hybrid DFT (HSE06) predicts that Ca substituting for Zr in rock-salt ZrN (Fm-3m) (1 in 27) has a N(E) within ~0.4 eV of EF of 0.245 states/eV per atom.
hybrid DFT (HSE06) predicts that a Ba dopant on a La site (14-fold site) in LaRhSn2 (C2/m) (1 of 8 replaced) has a N(E) within ~0.4 eV of EF of 0.377 states/eV per atom.
DFT-PBEsol predicts that Zr4AuGa (P4/mcc) has a N(E) within ~0.4 eV of EF of 1.167 states/eV per atom.
DFT (LDA) predicts that Au3InGaSb (P21/m) has a N(E) within ~0.4 eV of EF of 0.396 states/eV per atom.
DFT (LDA) predicts that a neutral Zr monovacancy (site 2 of 3) in C3N2Zr5 (R-3m) (40-site supercell) has a N(E) within ~0.4 eV of EF of 0.183 states/eV per atom.
DFT (r2SCAN) predicts that W substituting for Nb in Nb2GaC MAX phase (P63/mmc) (1 in 16) has a N(E) within ~0.4 eV of EF of 0.380 states/eV per atom.
hybrid DFT (HSE06) predicts that A15 SnTa3 has a N(E) within ~0.4 eV of EF of 0.789 states/eV per atom.
HSEsol predicts that C9Ge5Si2 (Pm) has a N(E) within ~0.4 eV of EF of 0.070 states/eV per atom.
DFT (r2SCAN) gives a neutral Mo monovacancy (next to 2 Ag, 1 Al, 10 Mo and 1 Pt) in Ag2AlMo12Pt (P2/m) (32-site supercell) a N(E) within ~0.4 eV of EF of 0.766 states/eV per atom.
hybrid DFT (HSE06) predicts that Ca substituting for Y (site 2 of 3) in Mg4Y5Zn (P4/mmm) (5% Ca) has a N(E) within ~0.4 eV of EF of 0.783 states/eV per atom.
DFT (r2SCAN) gives Co5NiS8 (F-43m) a N(E) within ~0.4 eV of EF of 0.598 states/eV per atom.
DFT (r2SCAN) gives a Pb dopant on a Ga site in Ga2InZr2 (P4/mbm) (1 of 12 replaced) a N(E) within ~0.4 eV of EF of 0.491 states/eV per atom.